First-principles data

We ran r2SCAN+rVV10 on a freestanding Hf<sub>0.5</sub>Zr<sub>0.5</sub>O<sub>2</sub> membrane with (011) faces and 12 cation layers, derived from the antipolar orthorhombic Pbca polymorph (hkl relative to a 10.0 Å × 5.2 Å × 5.1 Å cell, alternating Hf and Zr cation planes, unpassivated) (remark: not checked against measurements) and found that its surface energy σ (mean of both faces) is 2.1 J/m², its excess energy over the monoclinic bulk crystal (space group P21/c) is 413.9 meV per cation, its bulk energy of the parent phase with respect to monoclinic P21/c bulk is 21.6 meV per cation and its magnitude of the vacuum potential step across the slab is 0.13 eV.

When a freestanding ZrO<sub>2</sub> membrane with (001) faces and 6 cation layers, derived from the antipolar orthorhombic Pbca polymorph (hkl in the 10.1 × 5.3 × 5.1 Å cell setting, NH-for-O substitution at 2 per 53 Å² on each face) is calculated with r2SCAN+rVV10 (remark: not checked against measurements), the surface energy σ (mean of both faces, relative to the crystal and free NH3 and H2O at 0 K) is 2.7 J/m², the ΔE vs. bulk m-phase (P21/c) and free NH<sub>3</sub> and H<sub>2</sub>O at 0 K is 768.9 meV per cation and the bulk energy of the parent phase with respect to monoclinic P21/c bulk is 21.0 meV per cation.

When a freestanding HfO<sub>2</sub> membrane with (010) faces and 6 cation layers, derived from the antipolar orthorhombic Pbca polymorph (indexed with a = 10.0 Å, b = 5.2 Å, c = 5.0 Å, coverage of 2 HF per 50 Å² on each surface) is calculated with r2SCAN on r2SCAN+rVV10 geometries (remark: not checked against measurements), the surface energy σ (mean of both faces, relative to the crystal and free HF at 0 K) is 0.1 J/m², the ΔE vs. bulk m-phase (P21/c) and free HF at 0 K is 80.7 meV per cation and the bulk energy of the parent phase with respect to monoclinic P21/c bulk is 44.1 meV per cation.

We ran PBEsol on r2SCAN+rVV10 geometries on c-CeO<sub>2</sub>(100) (fluorite, Fm-3m, free-standing slab, 6 cation layers) (1 HCl adsorbed on each surface per 29 Å² cell) (remark: not checked against measurements) and found that its surface energy σ (mean of both faces, relative to the crystal and free HCl at 0 K) is 0.6 J/m², its energy relative to bulk fluorite (cubic, Fm-3m) and molecular HCl at 0 K is 169.5 meV per cation and its [E(slab + n HCl) − E(bare slab) − n E(HCl)]/n is -1.995 eV.